According to r2SCAN+SOC, Mg2PbS3 [P-3m1] has a hole mass (harmonic mean over directions) of 0.413 m_e.

According to MACE-MPA-0 (machine-learned potential), rhombohedral Cd$_{4}$Mg$_{3}$S$_{5}$Se$_{2}$ [R3m, No. 160] has a lowest optical phonon at the zone centre (negative if imaginary) of 23.55 cm⁻¹.

In experiments on unstrained SnCdAs2 (chalcopyrite, I-42d), the band gap is 0.26 eV. According to HSE06, chalcopyrite SnCdAs$_{2}$ (uniaxial strain ∥ [110]: +3%, transverse dimensions constant) has a calculated smallest direct gap of 0.190 eV, an energy relative to the unstrained cell of 7.204 meV/atom and a uniaxial stress, positive in tension of 2.551 GPa.

According to r²SCAN, BaMgAl3 [I-4m2] (+1% uniaxial strain along [100]) has a lattice constant c of 11.75 Å, a density of 3.178 g/cm³, a mean distance to the nearest neighbour of 2.908 Å, a shortest distance from Ba to its first shell of neighbours of 3.545 Å, a longest distance from Ba to its first shell of neighbours of 3.758 Å and a mean transverse strain of -0.224 %.

At the PET-OMat-S (machine-learned potential) level, orthorhombic AuMgSr$_{2}$ [Amm2, No. 38] shows a lowest optical phonon at the zone centre (negative if imaginary) of 53.12 cm⁻¹.

According to HSE06, tetragonal AgLiSO$_{4}$ [I$\bar{4}$, No. 82] has a calculated band gap of 4.71 eV.

At the r2SCAN+SOC level, tetragonal SnGeP$_{2}$ [I$\bar{4}$2d, No. 122] shows a volume of 22.7 Å³ per atom.

At the SevenNet-0 (machine-learned potential) level, NbRh3In2 [P4/mmm] (remark: doubtful: it relaxed to a cell whose proportions differ from the given one's by over 8%) shows a bulk modulus of 152 GPa.

At the PET-OMat-S (machine-learned potential) level, tetragonal Al$_{6}$GaBN$_{8}$ [P$\bar{4}$m2, No. 115] (biaxial ε$_{∥}$ = -1%, (001) plane) shows a volume of 10.0 Å³ per atom.

According to r²SCAN, monoclinic Sn$_{2}$Ge$_{3}$Se$_{6}$ [C2, No. 5] has a formation energy of -0.25 eV per atom.

At the HSE06 level, trigonal Pb$_{3}$SnCGe$_{3}$ [P3m1, No. 156] (remark: without LO-TO splitting) shows a highest zone-center phonon frequency of 477 cm⁻¹.

According to BEEF-vdW, B2 AlTi has a volume of 16.1 Å³ per atom.

At the r²SCAN level, Ruddlesden-Popper SnBa$_{2}$O$_{4}$ [I4/mmm, No. 139] (biaxial ε$_{∥}$ = +1.6%, (001) plane) (remark: without LO-TO splitting) shows a highest zone-center phonon frequency of 548 cm⁻¹.

At the GGA-PBEsol level, tetragonal CoRu$_{2}$Mo [P4/mmm, No. 123] shows an elastic constant C13 of 247.3 GPa, an elastic constant C33 of 449.0 GPa, an elastic constant C44 of 219.9 GPa, a Drude plasma energy (mean over directions) of 6.147 eV, a Drude plasma energy (in the basal plane) of 6.290 eV and a Drude plasma energy (along c) of 5.850 eV.

According to MS1, monoclinic Hg$_{3}$Cd$_{3}$Se$_{2}$Te$_{3}$S [Cm, No. 8] (remark: doubtful: it includes the strain energy of another functional's geometry) has a formation energy of -0.36 eV per atom.

According to r²SCAN, Ca4Pt2FeNiN2 [I4/mmm] (-1.6% biaxial strain in the (001) plane) has a density of states within about 0.2 eV of the Fermi level of 0.353 states/eV per atom, a spin polarisation near the Fermi level of 34.71 %, a largest spin moment on one atom of 2.474 μB, an energy relative to the unstrained cell of 22.50 meV/atom and a mean in-plane stress, positive in tension of -2.231 GPa.

At the HISS level, rhombohedral Zn$_{3}$Cd$_{4}$S$_{5}$Te$_{2}$ [R3m, No. 160] (biaxial ε$_{∥}$ = -0.5%, (0001) plane) shows a calculated band gap of 0.79 eV.

According to LDA, monoclinic AlCuSeTe [Cc, No. 9] has a formation energy of -0.45 eV per atom.

At the GGA-PBEsol level, LaZnPO [R-3m] shows a hole mass (harmonic mean over directions) of 0.414 m_e, a shear modulus (Hill average) of 53.11 GPa, a Young's modulus (Hill average) of 135.6 GPa, an elastic constant C11 of 184.8 GPa and an elastic constant C12 of 72.34 GPa.

At the PET-OMAD-S (machine-learned potential) level, hexagonal Pt$_{3}$Ru$_{5}$ [P$\bar{6}$m2, No. 187] shows a lowest optical phonon at the zone centre (negative if imaginary) of 23.86 cm⁻¹.

According to RPA@r2SCAN, monoclinic InSc$_{2}$Te$_{2}$S$_{2}$ [C2/m, No. 12] (remark: doubtful: it includes the strain energy of another functional's geometry) has an energy of mixing from Sc3Te2S2 and In3Te2S2 in the C2/m structure of 20.46 meV/atom.

According to AM05, orthorhombic ScBa$_{2}$O$_{3}$ [Immm, No. 71] (+1.5% uniaxial strain parallel to [001]) has a volume of 18.2 Å³ per atom.

According to r²SCAN, tetragonal Al$_{2}$GaInSb$_{4}$ [P$\bar{4}$2m, No. 111] (remark: doubtful) has a mean electronic relative permittivity of 12.44, a mean lattice thermal conductivity at 300 K of 20.81 W/(m K), a lattice thermal conductivity across the c axis at 300 K of 21.09 W/(m K), a lattice thermal conductivity along the c axis at 300 K of 20.24 W/(m K), a mean lattice thermal conductivity at 300 K with a single isotope of each element of 21.07 W/(m K) and a long-wavelength refractive index (mean over directions) of 3.526.

According to GGA-PBEsol, monoclinic SnY$_{4}$Ge$_{3}$ [Cm, No. 8] has a density of states within about 0.4 eV of the Fermi level of 0.523 states/eV per atom, a highest zone-centre vibration of the computed cell of 214.4 cm⁻¹ and an energy of mixing from YSn and YGe in the Cmcm structure of 27.77 meV/atom.

According to vdW-DF2, trigonal Ti$_{5}$WN$_{3}$ [P3m1, No. 156] (at the lattice parameters of WMo$_{5}$N$_{3}$) has a density of states within about 0.2 eV of the Fermi level of 1.040 states/eV per atom.

According to GGA-PBEsol, hexagonal AgBa$_{2}$LiAs$_{2}$ [P$\bar{6}$m2, No. 187] has an elastic Debye temperature of 260.5 K.

At the HSE06 level, Mg2Cd3S3Te2 [R3m] shows a lowest optical phonon at the zone centre (negative if imaginary) of 26.63 cm⁻¹.

According to GGA-PBEsol, In3Ga2Al2P7 [I-4m2] has a lowest optical phonon at the zone centre (negative if imaginary) of 48.54 cm⁻¹.

At the MACE-MPA-0+D3(BJ) (machine-learned potential) level, trigonal VMgCaI$_{6}$ [P312, No. 149] (biaxial ε$_{∥}$ = -1%, (0001) plane) shows an energy relative to the unstrained cell of 1.190 meV/atom and a mean in-plane stress, positive in tension of -0.543 GPa.

At the GGA-PBEsol level, TaNbRu [I4mm] shows an elastic constant C13 of 177.5 GPa, an elastic constant C33 of 349.3 GPa, an elastic constant C44 of 91.13 GPa and a Poisson's ratio (Hill average) of 0.375.

Experiment gives Al0.5In0.5P (alloy, F-43m) a smallest direct gap of 2.61 eV (film, 6e+17 carriers per cm³, p-type cladding layer in laser structure, photoreflectance). According to GGA-PBEsol, InAlP2 [P-4m2] (at 2 GPa) has a calculated band gap of 1.30 eV.

At the r²SCAN level, tetragonal LuBa$_{2}$O$_{3}$Br [P4/nmm, No. 129] shows a volume of 20.7 Å³ per atom.